First-principles data

We ran r2SCAN meta-GGA on an unsupported nanowire of diameter 0.73 nm with its axis along [10-10], made of hexagonal TaN (space group No. 187) (Ta10N10 per period, 20 atoms in total) (remark: this method missed its lab check on elements' work functions; magnetic here, unlike the bulk, perhaps spuriously; counted from a Fermi level inside its gap) and found that its Φ is 4.06 eV.

When wurtzite GaN with La on 8.33% of the cation sites ((0001) film at -1% biaxial strain, one quasi-random Ga44La4N48 cell, single domain) is calculated with DFT-LDA (remark: not checked against measurements), the piezoelectric coefficient e33 is 0.86 C/m², the piezoelectric coefficient e31 is -0.61 C/m², the piezoelectric coefficient e15 is -0.46 C/m² and the e31,f is -0.89 C/m².

We ran ωB97M-V//ωB97X-D3(BJ) on electron-attachment-induced CO loss from gas-phase Mo(CO)(N2) giving Mo(N2)⁻ (remark: not checked against measurements; a ground state's spin is unsure) and found that its thermodynamic energy threshold E_thr at 0 K is 0.30 eV.

When a surface Al atom (bonded to 3 N, and to F of the adsorbate; 0.1 Å above the adsorbate-free surface's top heavy atom) beside reacted CF2 (split into CF (on Al and N) and F (on Al)) on clean AlN(10-10) (surface concentration Γ = 1.08 nm⁻²) is calculated with PBEsol ΔSCF on r2SCAN+rVV10 geometries (remark: its lab check passed, but had no case like this; other products may be lower), the Al 2p3/2 chemical shift referenced to the substrate's own Al 2p3/2 line is 0.82 eV.

We ran rev-vdW-DF2 on the reaction Ti(CH3CH(CH2)CH3)(N(CH3)2)2Cl* + H* → Ti(N(CH3)2)2Cl* + CH3CH(CH3)CH3* on Al-terminated γ-TiAl(110) and found that its TS Ti···C distance (bond cleavage) is 2.29 angstrom, its r(C···H) of the newly forming bond in the transition structure is 1.59 angstrom, its ν_imag of the transition state (magnitude, slab frozen) is 916 1/cm, its net QTAIM charge on the adsorbate in the transition state is -1.60 e and its ZPE(TS) − ZPE(reactant state) is -0.03 eV.

We ran a collision-limit estimate on ωB97M(2)//PBE0-D3(BJ) on the gas-phase reaction Ti(vinyl)4 → Ti(vinyl)3 + vinyl (remark: not checked against measurements) and found that its maximum possible log10 k∞ at 200 °C, k∞ in s⁻¹ is -9.6, its maximum possible log10 k∞ at 300 °C, k∞ in s⁻¹ is -4.7 and its maximum possible log10 k∞ at 400 °C, k∞ in s⁻¹ is -1.2.

When the reaction of the In2O3 model cluster In(OH)2(H2O)-OIn(OH)2(H2O) with HF2⁻ and NH4⁺ in water that breaks the In–O bond (3 extra explicit H2O, [preassociated etchant] = 1 M, via initial coordination of the entering group to the metal) is calculated with ωB97M-V/C-PCM//B3LYP-D4 (remark: this method missed its lab check; includes the metal's uptake of water; the metal may hold too few waters; forms with a further bridge, which can be much lower, were left out), the relative Gibbs energy of the pre-reactive complex (25 °C, separated reactants as zero) is -65.0 kJ/mol, the G(TS1) − G(separated reactants) for In–F formation at 25 °C is -69.8 kJ/mol, the Gibbs free energy of the intermediate (bond intact, new non-water ligand on the metal) relative to the separated reactants at 25 °C is -102.6 kJ/mol and the ΔG(separated reactants → product complex) at 25 °C is -50.5 kJ/mol.

We ran RPBE + Boltzmann transport with electron-phonon scattering on orthorhombic ordered Mg0.5Cd0.5 (space group No. 51) (c > a > b) (remark: the same calculation in r2SCAN missed its lab check on Hall coefficients for a constant mean free path; may not be converged) and found that its low-field ordinary Hall constant at 295 K for a field applied along the a direction (positive if hole-like) is 0.816 ×10⁻¹⁰ m³/C, its low-field ordinary Hall constant at 295 K for a field applied along the b direction (positive if hole-like) is 0.011 ×10⁻¹⁰ m³/C, its low-field ordinary Hall coefficient RH at 295 K for B ∥ c is 0.940 ×10⁻¹⁰ m³/C, its low-field ordinary Hall constant at 295 K, averaged over field directions (positive if hole-like) is 0.589 ×10⁻¹⁰ m³/C and its phonon-limited Hall mobility at 295 K from direction-averaged transport coefficients is 8.5 cm²/Vs.

We ran ωB97M-V without VV10//ωB97X-D3(BJ) on gaseous GaH2Ph (name: dihydrido(phenyl)gallium) (remark: not checked against measurements) and found that its electronic contribution to the mean static polarizability is 15.1 Å^3.

When ReBe2 (space group P63/mmc) (r2SCAN structure) is calculated with r2SCAN with spin–orbit coupling, the resistivity–mean free path product for transport along a, constant-λ approximation is 11.4 ×10⁻¹⁶ Ω m², the (ρ₀λ)_c, constant mean free path is 8.20 ×10⁻¹⁶ Ω m² and the ρλ product (constant mean free path, from the direction-averaged conductivity) is 10.1 ×10⁻¹⁶ Ω m².

When a top Ga atom (originally bonded to 6 F) carrying 3 Cl (the surface has 3 F fewer) on sixfold-coordinated site on GaF3(01-12) (A = 2.01 nm² per surface cell) is calculated with r2SCAN+rVV10 (remark: a state may be metastable), the Bader partial charge on the gallium atom is 1.94 e, the total Bader charge of the ligands is -1.58 e, the Δz of the Ga atom (positive outward) is 0.19 angstrom, the d_min(Ga–surface) is 1.93 angstrom and the number of remaining Ga–surface bonds is 3.

We ran B3LYP-D4/C-PCM on the third transition state in the aqueous cleavage of the Si-Si bond of Si(OSiH3)2(SiH3)-SiH3 (a cluster model of silicon under its native oxide) by HF2⁻ (3 further explicit waters, etchant at 1 mol/L, associative path; at this point: 2 H transfers) and found that its d(Si–Si) for the bond to the leaving group is 4.093 angstrom and its imaginary frequency magnitude is 293 1/cm.

When the bond scission of adsorbed SiI2OH that gives SiI2* and OH* on the Si-terminated (110) surface of Mo3Si is calculated with optB88-vdW//rev-vdW-DF2 (remark: the same calculation in rev-vdW-DF2 missed its lab check), the energy barrier for the surface reaction from the adsorbed initial state is 1.03 eV.

We ran r2SCAN+rVV10 on anatase TiO2 with 1 Y for Ti and 1 Sb for Ti in 8 formula units (lowest arrangement found, stress-free, space group P1) (remark: not checked against measurements) and found that its ⟨Ti–X⟩ bond length is 1.939 angstrom, its effective number of neighbours coordinating titanium is 5.7, its ⟨Y–X⟩ bond length is 2.214 angstrom, its effective number of neighbours coordinating yttrium is 5.8, its ⟨Sb–X⟩ bond length is 1.970 angstrom and its effective number of neighbours coordinating antimony is 6.

We ran PBE0-D3(BJ) on gaseous [AlEt3]2 and found that its shortest centre–ligand Al–C bond length is 1.967 angstrom, its d_max(Al-C), center to ligand is 2.164 angstrom, its IAO net atomic charge on the central aluminum atom is 1.01 e, its Bader charge of the central Al atom is 2.32 e and its distance between the two central atoms is 2.538 angstrom.

We ran ωB97X-D3(BJ) on gaseous SiH2Et2 (name: diethylsilane) and found that its Hirshfeld charge on Si is 0.32 e, its partial charge (Hirshfeld) per terminal H on the central Si is -0.09 e and its Hirshfeld charge q(Et) of each ethyl ligand is -0.07 e.

When polar orthorhombic ZrO2 whose cation sites are 3.12% Al and 3.12% Sc, with 1.56% of the O sites vacant to compensate (fully relaxed, single Zr30AlScO63 SQS) is calculated with DFT (PBEsol) (remark: not checked against measurements), the a-axis length is 5.239 angstrom, the lattice constant b is 5.040 angstrom and the c is 5.067 angstrom.

When the etch step (*N)2(*NH)SiF + HF(g) → (*N)(*NH)SiF2 + *NH (HF breaking the Si-N back bond (to *N), with a neighbouring group of the surface as the proton's relay) on β-Si3N4(0001) surface with 6.0 NH2 and 6.0 NH groups per nm² (A = 1.50 nm² per surface cell) is calculated with ωB97M-V//r2SCAN+rVV10 with a CCSD(T) cluster correction (remark: r2SCAN+rVV10 missed its lab check on barriers), the forward activation barrier starting from the adsorbed reactant is 2.35 eV, the saddle-point energy relative to the separated reactants is 1.72 eV and the reverse activation barrier, Ea,rev is 1.60 eV.

When an O atom (bonded to 2 In, 1 Ga and 1 Zn; 2.85 Å from the defect) at an O vacancy holding one H (charge +1; as H on metal; the missing O was bonded to 3 In and 1 Ga; nearest metals Ga at 1.8 Å, In at 2.2 Å, In at 2.3 Å, In at 2.3 Å and In at 3.4 Å) in amorphous InGaZnO_x (In/Ga/Zn molar ratio 5/1/3) is calculated with LAK on r2SCAN geometries (remark: such values missed their lab check; a learned potential made the glass), the oxygen-17 quadrupolar coupling C_Q is 2.44 MHz.

We ran DD-PBE0 on r2SCAN geometries on an added Bi atom in a-Si3N4 (+3 charge state, Fermi level at the middle of the gap, averaged over supercells using the most stable site in each) (remark: not checked against measurements; a learned potential made the glass; the guest binds to a flaw of the glass in some cells) and found that its incorporation energy relative to an isolated Bi atom is 2.35 eV.

When solid Ba(C5Me5)2(C4H13N3) (C4H13N3 has SMILES NCCNCCN) (molecular crystal in C2/c with Z = 4 in the primitive cell, ordered approximant of a disordered structure) is calculated with r2SCAN+rVV10//rev-vdW-DF2 (remark: the same calculation in rev-vdW-DF2 missed its lab check on differences between like compounds), the sublimation energy excluding zero-point and thermal contributions is 185.8 kJ/mol and the ΔH_subl at 298 K (est., static energy less 2RT) is 180.9 kJ/mol.

We ran r2SCAN-D4//ωB97X-D3(BJ) on the gas-phase dissociative ionization e⁻ + Ni(MeCp)(OH) → Ni(OH) + MeCp⁺ + 2 e⁻ (remark: not checked against measurements; a ground state's spin is unsure) and found that its thermodynamic energy threshold E_thr at 0 K is 11.46 eV.

We ran r2SCAN+rVV10 on the reaction Hf-O + H2 → Hf-H + H-O of one molecule with one Hf-O bond in amorphous HfO2 (at one 1.91 Å bond picked for a low product, with the attacked Hf bonded to 6 O, and the leaving O to 2 Hf at an angle of 140° to the bond) (remark: barely checked against measurements; a learned potential made the glass; other bonds change too; probably about 0.2 eV too low, to judge by coupled cluster on molecules; the search is unsure in glasses with a metal; the attacked bond doesn't fully break) and found that its TS energy (relative to the isolated molecule and bare glass) is 1.69 eV.

We ran HSE06-D3(BJ)//r2SCAN+rVV10 on the reaction O-Hf(NEt2)3* → O-Hf(NHEt)(NEt2)2* + CH2=CH2 (alkene elimination; following O-H* + Hf(NEt2)4 → O-Hf(NEt2)3* + HNEt2; the grafted Hf is bonded to one O and one OH of the surface) on low-cristobalite SiO2(101) with 4.9 single silanol groups per square nanometre (lateral cell area of 1.63 nm²) (remark: not checked against measurements) and found that its activation energy from an intermediate is 2.72 eV and its backward barrier from an intermediate is 1.38 eV.